compound & space group & case & theory & remark & result \\
\hline
ZrSnGe4Si2O16 & Cm & [001] axis strained uniaxially by -1.6% & DFT-r2SCAN & - & longest Zr bond length in the first coordination shell 2.103 Å; avg. transverse strain ε_T 0.453 % \\
SrZrSi2 & Amm2 & - & DFT-PBEsol & - & longest Zr bond length in the first coordination shell 2.817 Å \\
Hf3ZrN4 & Cmmm & - & DFT-PBE & - & longest Zr bond length in the first coordination shell 2.309 Å \\
Hf2ZrSi3N8 & P1 & +1% biaxial strain parallel to (010) & DFT-PBEsol & - & longest Zr bond length in the first coordination shell 2.215 Å; (010) out-of-plane strain -0.720 % \\
CuZr & Cm & +1.5% biaxial strain parallel to (010) & DFT-PBEsol & - & longest Zr bond length in the first coordination shell 3.318 Å; (010) out-of-plane strain -1.472 % \\
HfZr3O8 & P-42m & +2% biaxial strain in the (001) plane & DFT-PBEsol & doubtful: the result may have an error that comes from the set-up or the analysis & longest Zr bond length in the first coordination shell 2.347 Å \\
ZrTi3Si2Ge2 & Pm & +1.6% biaxial strain in the (010) plane & DFT-r2SCAN & - & longest Zr bond length in the first coordination shell 3.038 Å; (010) out-of-plane strain -1.079 % \\
Zr3GeO8 & Pmmm & [010] axis strained uniaxially by +1% & DFT-r2SCAN & - & longest Zr bond length in the first coordination shell 2.169 Å; avg. transverse strain ε_T -0.159 % \\
Zr2CoNiIn & Cmmm & +1.5% biaxial strain parallel to (001) & DFT-PBEsol & - & longest Zr bond length in the first coordination shell 2.723 Å; (001) out-of-plane strain -1.551 % \\
ZrGe3Si2N8 & C2 & -3% biaxial strain parallel to (001) & DFT-PBEsol & - & longest Zr bond length in the first coordination shell 2.041 Å; (001) out-of-plane strain 1.755 % \\
BaPbZr2O6 & Pmm2 & [001] axis strained uniaxially by +1.6% & DFT-PBEsol & - & longest Zr bond length in the first coordination shell 2.266 Å; avg. transverse strain ε_T -0.427 % \\
ZrNb2MoN4 & Cm & +2% biaxial strain parallel to (100) & DFT-r2SCAN & - & longest Zr bond length in the first coordination shell 2.331 Å; (100) out-of-plane strain -1.084 % \\
ZrNiSi2 & Pmn21 & -1% biaxial strain in the (001) plane & DFT-PBEsol & - & longest Zr bond length in the first coordination shell 3.407 Å; (001) out-of-plane strain 0.908 % \\
Zr2NbWC4 & C2/m & [100] axis strained uniaxially by -2.4% & DFT-r2SCAN & - & longest Zr bond length in the first coordination shell 2.328 Å; avg. transverse strain ε_T 0.618 % \\
ZrTaNbN3 & Amm2 & [100] axis strained uniaxially by +0.75% & DFT-PBEsol & - & longest Zr bond length in the first coordination shell 2.296 Å; avg. transverse strain ε_T -0.163 % \\
ZrHfN2 & Pmmn & [010] axis strained uniaxially by -1.5% & DFT-PBE & - & longest Zr bond length in the first coordination shell 2.304 Å; avg. transverse strain ε_T 0.283 % \\